Computed values

When a neutral Ge atom interacting with a neutral Rh atom in vacuum (lowest electronic state found, relative to the separate atoms) is calculated with scalar-relativistic CCSD(T) (remark: not checked against measurements), the interaction energy (0.9 Å apart) is 248.8 eV, the interaction energy (1 Å apart) is 157.1 eV, the interaction energy (1.1 Å apart) is 97.83 eV, the interaction energy (1.2 Å apart) is 59.26 eV, the interaction energy (1.3 Å apart) is 35.08 eV and the interaction energy (1.4 Å apart) is 19.94 eV.
We ran scalar-relativistic CCSD(T) on a neutral Si atom interacting with a neutral Rh atom in vacuum (lowest electronic state found, relative to the separate atoms) (remark: not checked against measurements) and found that its interaction energy (0.2 Å apart) is 11309.7 eV, its interaction energy (0.25 Å apart) is 6930.0 eV, its interaction energy (0.3 Å apart) is 4556.6 eV, its interaction energy (0.35 Å apart) is 3175.1 eV, its interaction energy (0.4 Å apart) is 2259.5 eV and its interaction energy (0.45 Å apart) is 1614.3 eV.
When an isolated pair of neutral Kr and Ag atoms (lowest electronic state found, relative to the separate atoms) is calculated with scalar-relativistic ωB97M-V (remark: not checked against measurements), the interaction energy (0.7 Å apart) is 838.4 eV, the interaction energy (0.8 Å apart) is 516.5 eV, the interaction energy (0.9 Å apart) is 316.5 eV, the interaction energy (1 Å apart) is 195.9 eV, the interaction energy (1.1 Å apart) is 124.0 eV and the interaction energy (1.2 Å apart) is 80.34 eV.
We ran scalar-relativistic CCSD(T) on a neutral Mn atom interacting with a neutral Ba atom in vacuum (lowest electronic state found, relative to the separate atoms) (remark: not checked against measurements; less sure, as one determinant describes the pair poorly) and found that its interaction energy (1.5 Å apart) is 18.20 eV, its interaction energy (2 Å apart) is 3.075 eV and its interaction energy (2.2 Å apart) is 2.048 eV.
When a neutral Rh atom interacting with a neutral Cs atom in vacuum (lowest electronic state found, relative to the separate atoms) is calculated with scalar-relativistic MP2 (remark: not checked against measurements), the interaction energy (0.35 Å apart) is 9134.5 eV, the interaction energy (0.4 Å apart) is 6330.4 eV, the interaction energy (0.45 Å apart) is 4581.6 eV, the interaction energy (0.5 Å apart) is 3399.8 eV, the interaction energy (0.6 Å apart) is 1927.5 eV and the interaction energy (0.7 Å apart) is 1114.9 eV.
When a neutral Cl atom interacting with a neutral Rh atom in vacuum (lowest electronic state found, relative to the separate atoms) is calculated with scalar-relativistic ωB97M-V (remark: not checked against measurements), the interaction energy (0.6 Å apart) is 793.4 eV, the interaction energy (0.7 Å apart) is 480.5 eV, the interaction energy (0.8 Å apart) is 289.9 eV, the interaction energy (0.9 Å apart) is 172.4 eV, the interaction energy (1 Å apart) is 104.2 eV and the interaction energy (1.1 Å apart) is 64.03 eV.
We ran scalar-relativistic MP2 on a neutral He atom interacting with a neutral Ru atom in vacuum (lowest electronic state found, relative to the separate atoms) (remark: not checked against measurements) and found that its interaction energy (0.07 Å apart) is 10362.3 eV, its interaction energy (0.1 Å apart) is 6033.9 eV, its interaction energy (0.125 Å apart) is 4166.8 eV, its interaction energy (0.15 Å apart) is 3017.4 eV, its interaction energy (0.25 Å apart) is 1147.1 eV and its interaction energy (0.3 Å apart) is 788.5 eV.
We ran scalar-relativistic Hartree-Fock on a neutral K atom interacting with a neutral Mn atom in vacuum (lowest electronic state found, relative to the separate atoms) (remark: not checked against measurements) and found that its interaction energy (1.8 Å apart) is 7.752 eV, its interaction energy (2 Å apart) is 4.970 eV, its interaction energy (2.2 Å apart) is 3.334 eV, its interaction energy (2.4 Å apart) is 2.292 eV, its interaction energy (2.6 Å apart) is 1.576 eV and its interaction energy (2.8 Å apart) is 1.019 eV.
When an isolated pair of neutral Na and Cl atoms (lowest electronic state found, relative to the separate atoms) is calculated with scalar-relativistic ωB97M-V (remark: not checked against measurements), the interaction energy (0.125 Å apart) is 9579.2 eV, the interaction energy (0.15 Å apart) is 7049.9 eV, the interaction energy (0.2 Å apart) is 4132.6 eV, the interaction energy (0.25 Å apart) is 2596.7 eV, the interaction energy (0.3 Å apart) is 1733.7 eV and the interaction energy (0.35 Å apart) is 1223.2 eV.
We ran scalar-relativistic MP2 on a neutral H atom interacting with a neutral Sc atom in vacuum (lowest electronic state found, relative to the separate atoms) (remark: not checked against measurements) and found that its interaction energy (0.05 Å apart) is 4310.3 eV, its interaction energy (0.07 Å apart) is 2755.4 eV, its interaction energy (0.1 Å apart) is 1647.3 eV, its interaction energy (0.125 Å apart) is 1168.2 eV, its interaction energy (0.15 Å apart) is 873.0 eV and its interaction energy (0.2 Å apart) is 540.9 eV.
We ran scalar-relativistic LDA on a neutral Zn atom interacting with a neutral Xe atom in vacuum (lowest electronic state found, relative to the separate atoms) (remark: not checked against measurements) and found that its interaction energy (0.7 Å apart) is 761.9 eV, its interaction energy (0.8 Å apart) is 461.4 eV, its interaction energy (0.9 Å apart) is 280.8 eV, its interaction energy (1 Å apart) is 174.4 eV, its interaction energy (1.1 Å apart) is 111.6 eV and its interaction energy (1.2 Å apart) is 73.40 eV.
We ran scalar-relativistic Hartree-Fock on a neutral K atom interacting with a neutral Re atom in vacuum (lowest electronic state found, relative to the separate atoms) (remark: not checked against measurements; lacks spin-orbit coupling, which matters here) and found that its interaction energy (1.6 Å apart) is 16.91 eV, its interaction energy (1.8 Å apart) is 9.425 eV, its interaction energy (2 Å apart) is 5.864 eV, its interaction energy (2.2 Å apart) is 3.952 eV, its interaction energy (2.4 Å apart) is 2.750 eV and its interaction energy (2.6 Å apart) is 1.796 eV.
We ran scalar-relativistic PBE0 on a neutral O atom interacting with a neutral Tc atom in vacuum (lowest electronic state found, relative to the separate atoms) (remark: not checked against measurements) and found that its interaction energy (0.15 Å apart) is 11250.5 eV, its interaction energy (0.2 Å apart) is 6599.4 eV, its interaction energy (0.25 Å apart) is 4134.7 eV, its interaction energy (0.3 Å apart) is 2696.6 eV, its interaction energy (0.35 Å apart) is 1829.5 eV and its interaction energy (0.4 Å apart) is 1288.9 eV.
We ran scalar-relativistic r2SCAN on a neutral Se atom interacting with a neutral Mo atom in vacuum (lowest electronic state found, relative to the separate atoms) (remark: not checked against measurements) and found that its interaction energy (2.2 Å apart) is -3.174 eV.
We ran scalar-relativistic r2SCAN on an isolated pair of neutral Br and Ba atoms (lowest electronic state found, relative to the separate atoms) (remark: not checked against measurements) and found that its interaction energy (0.7 Å apart) is 953.1 eV, its interaction energy (0.8 Å apart) is 578.3 eV, its interaction energy (0.9 Å apart) is 367.5 eV, its interaction energy (1 Å apart) is 244.6 eV, its interaction energy (1.1 Å apart) is 167.6 eV and its interaction energy (1.2 Å apart) is 116.0 eV.
When a neutral N atom interacting with a neutral Si atom in vacuum (lowest electronic state found, relative to the separate atoms) is calculated with scalar-relativistic Hartree-Fock (remark: not checked against measurements), the interaction energy (0.1 Å apart) is 7488.8 eV, the interaction energy (0.125 Å apart) is 5262.6 eV, the interaction energy (0.2 Å apart) is 2366.4 eV, the interaction energy (0.25 Å apart) is 1547.5 eV, the interaction energy (0.3 Å apart) is 1045.0 eV and the interaction energy (0.35 Å apart) is 722.1 eV.